DFT results

According to DFT (r2SCAN), NiAg24Sb7O32 [C2] has a rigidity modulus of 21 GPa and an E of 60 GPa.
According to DFT-PBEsol, Ag2Lu [I4/mmm] has a computed VBM–CBM gap of 0.00 eV.